Crystal; Symmetry; Functional; Calculated smallest direct gap [eV]
Li2Ge2Se3; C2/m; sX-LDA; 1.296